SrCaZn4P4(010) surface (C2/m, No. 12), film thickness 8.0 Å
functional: r2SCAN+D3(BJ)-ATM
electron affinity (EA): 2.57 eV

ScLaPd2Sb4 (P4mm, No. 99)
functional: MACE-MPA-0 (machine-learned potential)
average volume per atom: 24.0 Å3/atom

Mg2SnSiN4 (Pm, No. 6)
functional: DFT (PBE)
remark: doubtful: it includes the strain energy of another functional's geometry
mixing enthalpy with respect to P3m1 MgSiN2 and P3m1 MgSnN2: -5.150 meV per atom

Ge3Si (P-3m1), P substituting for Si, 1 in 8
functional: DFT (PBE)
remark: doubtful
net spin magnetic moment per cell: 0.283 μ_B
highest spin magnetic moment among all atomic sites: 0.019 μ_B

Nb2WMoO8 (Pmmm), As substituting for O (next to 1 Nb and 2 W), 12.5% As
functional: DFT (PBEsol)
cell length a: 2.798 angstrom
b-axis lattice constant: 6.876 angstrom
length of lattice vector c: 8.208 angstrom
mean distance between the dopant and its 3 nearest neighbours: 2.558 angstrom
change in average atomic volume: 16.47 %

NiAl7(11-20) surface (P-6m2, No. 187), film thickness 4.2 Å
functional: DFT (PBE)
remark: doubtful
density of states N(E) averaged over approximately E_F ± 0.2 eV: 0.438 states/eV per atom

Sn4C3Ge (R3m), (11-20) surface, 7.5 Å film
functional: PBE+D3(BJ)
electron affinity (EA): 4.26 eV

ε-Au3In(100) surface, film thickness 9.4 Å
functional: PW91
density of states N(E) averaged over approximately E_F ± 0.2 eV: 0.414 states/eV per atom

TaWS2Se2 (P3m1, No. 156), neutral S antisite on the Se site (next to 3 W), 24-atom simulation cell, with respect to the elemental phases
functional: PBE+D3(BJ)
formation enthalpy: -0.51 eV

InBSb2 (P3m1)
functional: DFT (PBEsol)
density of states N(E) averaged over approximately E_F ± 0.2 eV: 0.260 states/eV per atom
Fermi-surface average of v_F: 4.837 10⁵ m/s

monoclinic NaOH (P21/m), (010) surface, 8.4 Å film
functional: r2SCAN meta-GGA
remark: doubtful: it includes the strain energy of another functional's geometry
surface energy per unit area: 0.51 J/m²

TiIrSi2(100) surface (Pmn21, No. 31), film thickness 5.9 Å
functional: DFT (PBE)
nearest-neighbor distance averaged over all atoms: 2.473 angstrom
z_max − z_min of the slab's atomic positions: 4.207 angstrom
separation of the closest pair of atoms: 2.360 angstrom